First-principles data

Within a collision-limit estimate on ωB97M(2)//PBE0-D3(BJ), the gas-phase reaction Ag(hfac)(CNMe) → Ag(hfac) + CNMe (CNMe: methyl isocyanide, hfac: hexafluoroacetylacetonato) (remark: not checked against measurements) is found to have an upper bound on log10(k∞/s⁻¹) at 200 °C of 1.0.
Within a collision-limit estimate on CCSD(T)//PBE0-D3(BJ), the gas-phase reaction [ZnMeF]2 → 2 ZnMeF (remark: not checked against measurements) is found to have an upper bound on log10(k∞/s⁻¹) at 200 °C of 3.2, an upper bound on log10(k∞/s⁻¹) at 300 °C of 5.6 and an upper bound on log10(k∞/s⁻¹) at 400 °C of 7.3.
the gas-phase reaction MnCp(CO)2(NMe3) → MnCp(CO)(NMe3) + CO was studied in a collision-limit estimate on CCSD(T)//PBE0-D3(BJ) (remark: not checked against measurements; a ground state's spin is unsure), where its upper bound on log10(k∞/s⁻¹) at 200 °C equals 0.0.
the gas-phase reaction [GaCl2(OAc)]2 → 2 GaCl2(OAc) was studied in a collision-limit estimate on PBE0-D3(BJ) (remark: not checked against measurements), where its upper bound on log10(k∞/s⁻¹) at 200 °C equals 8.1, its upper bound on log10(k∞/s⁻¹) at 300 °C equals 10.1 and its upper bound on log10(k∞/s⁻¹) at 400 °C equals 11.5.
the gas-phase reaction TiBr(OMe)3 → Ti(OMe)3 + Br was studied in a collision-limit estimate on PBE0-D3(BJ) (remark: not checked against measurements), where its upper bound on log10(k∞/s⁻¹) at 200 °C equals -21.0, its upper bound on log10(k∞/s⁻¹) at 300 °C equals -14.2 and its upper bound on log10(k∞/s⁻¹) at 400 °C equals -9.5.
Within a collision-limit estimate on r2SCAN-D4//PBE0-D3(BJ), the gas-phase reaction ScCl2(OMe) → ScCl2 + OMe (remark: not checked against measurements) is found to have an upper bound on log10(k∞/s⁻¹) at 200 °C of -34.0, an upper bound on log10(k∞/s⁻¹) at 300 °C of -24.8 and an upper bound on log10(k∞/s⁻¹) at 400 °C of -18.4.
the gas-phase reaction CaMe2 → CaMe + Me was studied in a collision-limit estimate on ωB97M-V//PBE0-D3(BJ) (remark: not checked against measurements), where its upper bound on log10(k∞/s⁻¹) at 200 °C equals -8.6, its upper bound on log10(k∞/s⁻¹) at 300 °C equals -4.3 and its upper bound on log10(k∞/s⁻¹) at 400 °C equals -1.3.
Within a collision-limit estimate on CCSD(T)//PBE0-D3(BJ), the gas-phase reaction MgCpMe → MgCp + Me (remark: not checked against measurements) is found to have an upper bound on log10(k∞/s⁻¹) at 200 °C of -12.6, an upper bound on log10(k∞/s⁻¹) at 300 °C of -7.4 and an upper bound on log10(k∞/s⁻¹) at 400 °C of -3.7.
the gas-phase reaction LaCp2(OEt) → LaCp2 + OEt was studied in a collision-limit estimate on r2SCAN-D4//PBE0-D3(BJ) (remark: not checked against measurements), where its upper bound on log10(k∞/s⁻¹) at 200 °C equals -29.7, its upper bound on log10(k∞/s⁻¹) at 300 °C equals -21.1 and its upper bound on log10(k∞/s⁻¹) at 400 °C equals -15.0.
the gas-phase reaction GaF3(py) → GaF3 + pyridine (py: pyridine) was studied in a collision-limit estimate on PBE0-D3(BJ) (remark: not checked against measurements), where its upper bound on log10(k∞/s⁻¹) at 200 °C equals -0.2.
Within a collision-limit estimate on CCSD(T)//PBE0-D3(BJ), the gas-phase reaction V(iPr)Cl3 → VCl3 + iPr (remark: not checked against measurements; the program warned about an electronic state) is found to have an upper bound on log10(k∞/s⁻¹) at 200 °C of -0.6, an upper bound on log10(k∞/s⁻¹) at 300 °C of 2.9 and an upper bound on log10(k∞/s⁻¹) at 400 °C of 5.3.
Within a collision-limit estimate on ωB97M-V//PBE0-D3(BJ), the gas-phase reaction AlMeCl2(PH3) → AlMeCl2 + PH3 (remark: not checked against measurements) is found to have an upper bound on log10(k∞/s⁻¹) at 200 °C of 11.3, an upper bound on log10(k∞/s⁻¹) at 300 °C of 12.3 and an upper bound on log10(k∞/s⁻¹) at 400 °C of 13.1.
Within a collision-limit estimate on CCSD(T)//PBE0-D3(BJ), the gas-phase reaction In(CF3)Cl2 → InCl2 + CF3 (remark: not checked against measurements) is found to have an upper bound on log10(k∞/s⁻¹) at 200 °C of -6.4, an upper bound on log10(k∞/s⁻¹) at 300 °C of -2.0 and an upper bound on log10(k∞/s⁻¹) at 400 °C of 1.0.
Within a collision-limit estimate on ωB97M(2)//PBE0-D3(BJ), the gas-phase reaction ZnCpMe → ZnMe + Cp (remark: not checked against measurements) is found to have an upper bound on log10(k∞/s⁻¹) at 200 °C of -16.0, an upper bound on log10(k∞/s⁻¹) at 300 °C of -9.8 and an upper bound on log10(k∞/s⁻¹) at 400 °C of -5.5.
the gas-phase reaction WOF4(PH3) → WOF4 + PH3 was studied in a collision-limit estimate on ωB97M(2)//PBE0-D3(BJ) (remark: not checked against measurements), where its upper bound on log10(k∞/s⁻¹) at 200 °C equals 11.6, its upper bound on log10(k∞/s⁻¹) at 300 °C equals 12.5 and its upper bound on log10(k∞/s⁻¹) at 400 °C equals 13.1.
Within a collision-limit estimate on CCSD(T)//PBE0-D3(BJ), the gas-phase reaction In(C5Me5) → In + C5Me5 (remark: not checked against measurements; spin-orbit coupling is treated only roughly) is found to have an upper bound on log10(k∞/s⁻¹) at 200 °C of -14.4, an upper bound on log10(k∞/s⁻¹) at 300 °C of -9.0 and an upper bound on log10(k∞/s⁻¹) at 400 °C of -5.2.
Within a collision-limit estimate on ωB97M(2)//PBE0-D3(BJ), the gas-phase reaction AlH2Me → AlH2 + Me (remark: not checked against measurements) is found to have an upper bound on log10(k∞/s⁻¹) at 200 °C of -21.3, an upper bound on log10(k∞/s⁻¹) at 300 °C of -14.6 and an upper bound on log10(k∞/s⁻¹) at 400 °C of -9.8.
the gas-phase reaction TiCl3(OMe) → TiCl2(OMe) + Cl was studied in a collision-limit estimate on CCSD(T)//PBE0-D3(BJ) (remark: not checked against measurements), where its upper bound on log10(k∞/s⁻¹) at 200 °C equals -25.3, its upper bound on log10(k∞/s⁻¹) at 300 °C equals -17.8 and its upper bound on log10(k∞/s⁻¹) at 400 °C equals -12.6.
the gas-phase reaction W(O)Me4 → W(O)Me3 + Me was studied in a collision-limit estimate on CCSD(T)//PBE0-D3(BJ) (remark: not checked against measurements), where its upper bound on log10(k∞/s⁻¹) at 200 °C equals -1.7, its upper bound on log10(k∞/s⁻¹) at 300 °C equals 1.9 and its upper bound on log10(k∞/s⁻¹) at 400 °C equals 4.4.
the gas-phase reaction [Y(OMe)3]2 → 2 Y(OMe)3 was studied in a collision-limit estimate on CCSD(T)//PBE0-D3(BJ) (remark: not checked against measurements), where its upper bound on log10(k∞/s⁻¹) at 200 °C equals -9.5, its upper bound on log10(k∞/s⁻¹) at 300 °C equals -4.3 and its upper bound on log10(k∞/s⁻¹) at 400 °C equals -0.7.
Within a collision-limit estimate on CCSD(T)//PBE0-D3(BJ), the gas-phase reaction SiF3(Me-amd) → SiF3 + Me-amd (Me-amd: N,N'-dimethylacetamidinato) (remark: not checked against measurements; the program warned about an electronic state) is found to have an upper bound on log10(k∞/s⁻¹) at 200 °C of -30.6, an upper bound on log10(k∞/s⁻¹) at 300 °C of -21.8 and an upper bound on log10(k∞/s⁻¹) at 400 °C of -15.6.
the gas-phase reaction [RhCl(CO)2]2 → 2 RhCl(CO)2 was studied in a collision-limit estimate on PBE0-D3(BJ) (remark: not checked against measurements), where its upper bound on log10(k∞/s⁻¹) at 200 °C equals -6.8, its upper bound on log10(k∞/s⁻¹) at 300 °C equals -2.1 and its upper bound on log10(k∞/s⁻¹) at 400 °C equals 1.2.
Within a collision-limit estimate on ωB97M-V//PBE0-D3(BJ), the gas-phase reaction LaCp2(NHtBu) → LaCp2 + NHtBu (remark: not checked against measurements) is found to have an upper bound on log10(k∞/s⁻¹) at 200 °C of -21.3, an upper bound on log10(k∞/s⁻¹) at 300 °C of -14.0 and an upper bound on log10(k∞/s⁻¹) at 400 °C of -8.8.
the gas-phase reaction Si(OMe)3(Me-amd) → Si(OMe)3 + Me-amd (Me-amd: N,N'-dimethylacetamidinato) was studied in a collision-limit estimate on CCSD(T)//PBE0-D3(BJ) (remark: not checked against measurements; the program warned about an electronic state), where its upper bound on log10(k∞/s⁻¹) at 200 °C equals -27.2, its upper bound on log10(k∞/s⁻¹) at 300 °C equals -18.9 and its upper bound on log10(k∞/s⁻¹) at 400 °C equals -13.0.
the gas-phase reaction [Hf(SiH3)4]2 → 2 Hf(SiH3)4 was studied in a collision-limit estimate on r2SCAN-D4//PBE0-D3(BJ) (remark: not checked against measurements), where its upper bound on log10(k∞/s⁻¹) at 200 °C equals -25.5, its upper bound on log10(k∞/s⁻¹) at 300 °C equals -16.7 and its upper bound on log10(k∞/s⁻¹) at 400 °C equals -10.6.
the gas-phase reaction Al(OAc)3 → Al(OAc)2 + OAc was studied in a collision-limit estimate on ωB97M-V//PBE0-D3(BJ) (remark: not checked against measurements), where its upper bound on log10(k∞/s⁻¹) at 200 °C equals -45.7, its upper bound on log10(k∞/s⁻¹) at 300 °C equals -34.1 and its upper bound on log10(k∞/s⁻¹) at 400 °C equals -25.9.
Within a collision-limit estimate on CCSD(T)//PBE0-D3(BJ), the gas-phase reaction VCl3(NCO) → VCl3 + NCO (remark: not checked against measurements; the program warned about an electronic state) is found to have an upper bound on log10(k∞/s⁻¹) at 200 °C of -16.9, an upper bound on log10(k∞/s⁻¹) at 300 °C of -10.7 and an upper bound on log10(k∞/s⁻¹) at 400 °C of -6.4.